According to r2SCAN+rVV10, AgAsSr (P6<sub>3</sub>/mmc, #194) has a magnetization M of 0.00 μB per atom. At the r²SCAN level, Br<sub>2</sub>O<sub>9</sub>Si<sub>5</sub> (R3m, #160) shows an enthalpy of formation of -2.64 eV/atom.